TlGa3S4 (I422) was studied in DFT-LDA (remark: doubtful: the cell and its end members may not have kept one structure), where its TlS–GaS mixing energy (I4/mcm endmembers as reference) equals -109.8 meV per atom.